DFT results

Q: What does transition-state theory on optB88-vdW//r²SCAN+rVV10 give for the reaction O-H* + Hf(NMe2)4 → O-Hf(NMe2)3* + HNMe2 (Hf(NMe2)4 = tetrakis(dimethylamido)hafnium) at a full inhibitor layer of CF3COOH (bound by CF3COOH + OH* → C2O2F3* + H2O; 3.4 per nm²), less one molecule per cell, on amorphous SiO2 surface with an OH density of 4.1 nm⁻² (cell footprint 1.45 nm², gas pressure set to 10 Pa) (remark: not checked against measurements; from a constrained structure, not a true saddle; one patch of a glass that a learned potential made; the slab has a lower form; with estimated vibrations)?
A: The log10 of the net rate per site in s⁻¹ at 150 °C, for this reaction in the absence of competing ones is 0.7, the log10 of the net rate per site in s⁻¹ at 250 °C, for this reaction in the absence of competing ones is -0.4 and the log10 of the net rate per site in s⁻¹ at 350 °C, for this reaction in the absence of competing ones is -1.2.

Q: What does transition-state theory on HSE06-D3(BJ)//r²SCAN+rVV10 give for the reaction O-H* + WCl5 → O-WCl4* + HCl at a full inhibitor layer of acetic acid (bound by AcOH + OH* → C2H3O2* + H2O; 5.4 per nm²) on amorphous Al2O3 surface with an OH density of 7.2 nm⁻² (cell footprint 1.11 nm², gas pressure set to 10 Pa) (remark: not checked against measurements; a surface atom is drawn up, over an unknown barrier; an unconfirmed saddle; one patch of a glass that a learned potential made; other bonds change too; the reference layer relaxed to a lower form; the slab has a lower form; with estimated vibrations)?
A: The log10 of the net rate per site in s⁻¹ at 250 °C, for this reaction in the absence of competing ones is -15.8, the log10 of the net rate per site in s⁻¹ at 400 °C, for this reaction in the absence of competing ones is -12.4 and the log10 of the net rate per site in s⁻¹ at 550 °C, for this reaction in the absence of competing ones is -10.2.

Q: What does transition-state theory on r²SCAN+rVV10 give for the reaction C6H9* + H2 → hexyne + H* at a full inhibitor layer of 3-hexyne (bound by hexyne → C6H9* + ½ H2; 3.3 per nm²) on bare Mo(110) (1.54 nm² cell, gas at 10 Pa) (remark: this method missed its lab check on layers' densities and losses; a lower path may exist; the loss may only thin the layer; the reference surface relaxed to a lower form; the saddle covers only part of the step; the saddle may be that of another motion; the top comes before the co-reactant splits)?
A: The log10 of the net rate per site in s⁻¹ at 150 °C, for this reaction in the absence of competing ones is -17.2, the log10 of the net rate per site in s⁻¹ at 250 °C, for this reaction in the absence of competing ones is -10.1, the log10 of the net rate per site in s⁻¹ at 350 °C, for this reaction in the absence of competing ones is -6.4 and the log10 of the net rate per site in s⁻¹ at 450 °C, for this reaction in the absence of competing ones is -4.3.

Task: estimate the transition-state theory on HSE06-D3(BJ)//r²SCAN+rVV10 result for the reaction Mo(CO)5* + H2 → Mo(CO)4(H2)* + CO on hydroxylated monoclinic ZrO2(-111), with 4.5 bridging OH per nm², carrying the product of Mo(CO)6 → Mo(CO)5* + CO (1.33 nm² cell, gas at 10 Pa) (remark: not checked against measurements; the ligand could probably leave far faster unaided).
Answer: log10 of the net rate per site in s⁻¹ at 150 °C, for this reaction in the absence of competing ones -6.6, log10 of the net rate per site in s⁻¹ at 250 °C, for this reaction in the absence of competing ones -4.4, log10 of the net rate per site in s⁻¹ at 350 °C, for this reaction in the absence of competing ones -3.0 and log10 of the net rate per site in s⁻¹ at 450 °C, for this reaction in the absence of competing ones -1.9

Task: estimate the transition-state theory on HSE06-D3(BJ)//r²SCAN+rVV10 result for the reaction N-H* + HfCpCl3 → N-Hf(C5H5)Cl2* + HCl (HfCpCl3 = trichloro(cyclopentadienyl)hafnium) at a full inhibitor layer of acetic acid (bound by AcOH + NH2* → C2H3O2* + NH3; 4.3 per nm²) on amorphous Si3N4, surface groups: 4.3 NH2/nm² + 4.3 NH/nm² (cell footprint 1.16 nm², gas pressure set to 10 Pa) (remark: not checked against measurements; its edge-sharing tetrahedra may be unusually reactive; one patch of a glass that a learned potential made; the slab has a lower form; with estimated vibrations).
Answer: log10 of the net rate per site in s⁻¹ at 150 °C, for this reaction in the absence of competing ones -13.4, log10 of the net rate per site in s⁻¹ at 250 °C, for this reaction in the absence of competing ones -11.5 and log10 of the net rate per site in s⁻¹ at 350 °C, for this reaction in the absence of competing ones -10.3

Q: What does transition-state theory on optB88-vdW//r²SCAN+rVV10 give for the reaction HfCp(OMe)3 → Hf(C5H5)(OMe)2* + OMe* (HfCp(OMe)3 = (cyclopentadienyl)trimethoxohafnium) on amorphous HfO2 surface with an OH density of 6.7 nm⁻² (cell footprint 1.19 nm², gas pressure set to 10 Pa) (remark: r2SCAN+rVV10 missed its lab check on sticking probabilities; a lower path may exist; one patch of a glass that a learned potential made; the product can fall back, so it assumes a further step that takes 1 s; with estimated vibrations)?
A: The log10 of the net rate per site in s⁻¹ at 150 °C, for this reaction in the absence of competing ones is -3.4, the log10 of the net rate per site in s⁻¹ at 250 °C, for this reaction in the absence of competing ones is -2.7, the log10 of the net rate per site in s⁻¹ at 350 °C, for this reaction in the absence of competing ones is -2.5 and the log10 of the net rate per site in s⁻¹ at 450 °C, for this reaction in the absence of competing ones is -4.8.

Task: estimate the transition-state theory on r²SCAN+rVV10 result for the reaction HfCpCl3 → Hf(C5H5)Cl2* + Cl* (HfCpCl3 = trichloro(cyclopentadienyl)hafnium) at a full inhibitor layer of acetylacetone (enol) (bound by Hacac → C5H7O2* + ½ H2; 2.7 per nm²), less one molecule per cell, on pristine W(110) (cell footprint 1.48 nm², gas pressure set to 10 Pa) (remark: not checked against measurements; the product can fall back, so it assumes a further step that takes 1 s; with estimated vibrations).
Answer: log10 of the net rate per site in s⁻¹ at 150 °C, for this reaction in the absence of competing ones -2.1, log10 of the net rate per site in s⁻¹ at 250 °C, for this reaction in the absence of competing ones -1.7 and log10 of the net rate per site in s⁻¹ at 350 °C, for this reaction in the absence of competing ones -1.4

Q: What does transition-state theory on optB88-vdW//r²SCAN+rVV10 give for the reaction Ru(tmm)(CO)3 → Ru(tmm)(CO)2* + CO* (Ru(tmm)(CO)3 = tricarbonyl(trimethylenemethane)ruthenium) at a full inhibitor layer of butanal (bound by butanal → C4H7O* + ½ H2; 3.8 per nm²) on pristine Ru(0001) (cell footprint 1.57 nm², gas pressure set to 10 Pa) (remark: not checked against measurements; from a constrained structure, not a true saddle; the inhibitors move aside, over an unknown barrier; the top may be a constrained point on the way into the layer; with estimated vibrations)?
A: The log10 of the net rate per site in s⁻¹ at 150 °C, for this reaction in the absence of competing ones is -15.0, the log10 of the net rate per site in s⁻¹ at 250 °C, for this reaction in the absence of competing ones is -12.4 and the log10 of the net rate per site in s⁻¹ at 350 °C, for this reaction in the absence of competing ones is -10.6.

Task: estimate the transition-state theory on rev-vdW-DF2//r²SCAN+rVV10 result for the reaction Hf(MeCp)2Me(OMe) → Hf(MeCp)2(OMe)* + Me* (Hf(MeCp)2Me(OMe) = methoxo(methyl)bis(methylcyclopentadienyl)hafnium) at a full inhibitor layer of butanethiol (bound by BuSH → C4H9S* + ½ H2; 6.1 per nm²) on pristine Cu(111) (cell footprint 1.48 nm², gas pressure set to 10 Pa) (remark: not checked against measurements; a product has no bond to the surface, and might desorb; a surface atom is drawn up, over an unknown barrier; from a constrained structure, not a true saddle; the product can fall back, so it assumes a further step that takes 1 s; with estimated vibrations).
Answer: log10 of the net rate per site in s⁻¹ at 150 °C, for this reaction in the absence of competing ones -40.1, log10 of the net rate per site in s⁻¹ at 250 °C, for this reaction in the absence of competing ones -35.4 and log10 of the net rate per site in s⁻¹ at 350 °C, for this reaction in the absence of competing ones -32.2

Q: What does transition-state theory on rev-vdW-DF2//r²SCAN+rVV10 give for the reaction [C5H4N]* + Ru(tmm)(CO)3 → [C5H4N]Ru(tmm)(CO)2* + CO (Ru(tmm)(CO)3 = tricarbonyl(trimethylenemethane)ruthenium) at a full inhibitor layer of pyridine (bound by pyridine → C5H4N* + ½ H2; 4.5 per nm²), less one molecule per cell, on clean TiN(100) surface (cell footprint 1.78 nm², gas pressure set to 10 Pa) (remark: not checked against measurements; from a constrained structure, not a true saddle; the final products' energy is unknown; with estimated vibrations)?
A: The log10 of the net rate per site in s⁻¹ at 150 °C, for this reaction in the absence of competing ones is -55.6, the log10 of the net rate per site in s⁻¹ at 250 °C, for this reaction in the absence of competing ones is -45.4 and the log10 of the net rate per site in s⁻¹ at 350 °C, for this reaction in the absence of competing ones is -38.5.

Q: What does transition-state theory on r²SCAN+rVV10 give for the reaction O-[C3H9Si]* + Ti(NMe2)4 → O-Ti(NMe2)3* + [C3H9Si]NMe2 (Ti(NMe2)4 = tetrakis(dimethylamido)titanium) at a full inhibitor layer of (dimethylamino)trimethylsilane (bound by SiMe3(NMe2) + H* → SiC3H9* + C2H7N; 3.4 per nm²), less one molecule per cell, on amorphous TiO2 surface with an OH density of 4.1 nm⁻² (cell footprint 1.46 nm², gas pressure set to 10 Pa) (remark: not checked against measurements; one patch of a glass that a learned potential made; with estimated vibrations)?
A: The log10 of the net rate per site in s⁻¹ at 150 °C, for this reaction in the absence of competing ones is -20.1, the log10 of the net rate per site in s⁻¹ at 250 °C, for this reaction in the absence of competing ones is -17.1 and the log10 of the net rate per site in s⁻¹ at 350 °C, for this reaction in the absence of competing ones is -15.0.

Q: What does transition-state theory on rev-vdW-DF2//r²SCAN+rVV10 give for the reaction [C4H9S]* + HfCl4 → Cl* + [C4H9S]HfCl3 at a full inhibitor layer of butanethiol (bound by BuSH + OH* → C4H9S* + H2O; 5.2 per nm²) on amorphous InGaZnO4 surface with an OH density of 6.9 nm⁻² (cell footprint 1.16 nm², gas pressure set to 10 Pa) (remark: not checked against measurements; from a constrained structure, not a true saddle; in the adsorbed product the ligand only bridges to the surface; one patch of a glass that a learned potential made; the separated products may be too high; the slab has a lower form; with estimated vibrations)?
A: The log10 of the net rate per site in s⁻¹ at 150 °C, for this reaction in the absence of competing ones is -2.5, the log10 of the net rate per site in s⁻¹ at 250 °C, for this reaction in the absence of competing ones is -2.5 and the log10 of the net rate per site in s⁻¹ at 350 °C, for this reaction in the absence of competing ones is -2.4.

Q: What does transition-state theory on r²SCAN+rVV10 give for the reaction Si-H* + MoOF4 → Si-(MoOF4·H)* on Si(100)-(2×1) with H-Si-Si-H surface dimers (one H per dimer atom) (cell footprint 1.18 nm², gas pressure set to 10 Pa) (remark: this method missed its lab check on sticking probabilities; an electron probably moves on adsorption; the product can fall back, so it assumes a further step that takes 1 s; with estimated vibrations)?
A: The log10 of the net rate per site in s⁻¹ at 150 °C, for this reaction in the absence of competing ones is -12.9, the log10 of the net rate per site in s⁻¹ at 250 °C, for this reaction in the absence of competing ones is -12.8, the log10 of the net rate per site in s⁻¹ at 350 °C, for this reaction in the absence of competing ones is -12.8 and the log10 of the net rate per site in s⁻¹ at 450 °C, for this reaction in the absence of competing ones is -12.8.

Task: estimate the transition-state theory on HSE06-D3(BJ)//r²SCAN+rVV10 result for the reaction Ru(tmm)(CO)3 → Ru(tmm)(CO)2* + CO (Ru(tmm)(CO)3 = tricarbonyl(trimethylenemethane)ruthenium) at a full inhibitor layer of 3-hexyne (bound by hexyne + H* → C6H11*; 2.7 per nm²), less one molecule per cell, on amorphous MoO3 with 4.1 OH per nm² (a model of molybdenum's native oxide) (1.46 nm² cell, gas at 10 Pa) (remark: not checked against measurements; an unconfirmed saddle; one patch of a glass that a learned potential made; with estimated vibrations).
Answer: log10 of the net rate per site in s⁻¹ at 150 °C, for this reaction in the absence of competing ones -15.5, log10 of the net rate per site in s⁻¹ at 250 °C, for this reaction in the absence of competing ones -12.6 and log10 of the net rate per site in s⁻¹ at 350 °C, for this reaction in the absence of competing ones -10.6

Task: estimate the transition-state theory on r²SCAN+rVV10 result for the reaction Ru(acac)2(CO)2 → Ru(acac)2(CO)* + CO (Ru(acac)2(CO)2 = bis(acetylacetonato)dicarbonylruthenium) on Cu2O(100) with 5.6 bridging OH/nm² (model of native copper oxide) (cell footprint 1.43 nm², gas pressure set to 10 Pa) (remark: this method missed its lab check on sticking probabilities; with estimated vibrations).
Answer: log10 of the net rate per site in s⁻¹ at 150 °C, for this reaction in the absence of competing ones -9.4, log10 of the net rate per site in s⁻¹ at 250 °C, for this reaction in the absence of competing ones -8.3, log10 of the net rate per site in s⁻¹ at 350 °C, for this reaction in the absence of competing ones -7.5 and log10 of the net rate per site in s⁻¹ at 450 °C, for this reaction in the absence of competing ones -7.0